Calculated properties

C2VZr(10-10) (R-3m, No. 166), 3.6 Å thin film by DFT-r2SCAN (remark: doubtful: it includes the strain energy of another functional's geometry) → surface energy 2.6 J/m²
LaO4Ta(001) (C2/m, No. 12), 14.2 Å thin film by DFT-PBE → electron affinity 2.5 eV
GePt2Si, slab cut parallel to the (001) plane, roughly 11 angstroms thick, using the ordered phase's crystallographic axes, outermost silicon atoms replaced by tin by DFT-PBEsol → density of states within about 0.2 eV of the Fermi level 0.262 states/eV per atom
MoSeTe (Pm), sheet, 2 layers by PBE+D3(BJ) (remark: doubtful) → ionization potential 4.9 eV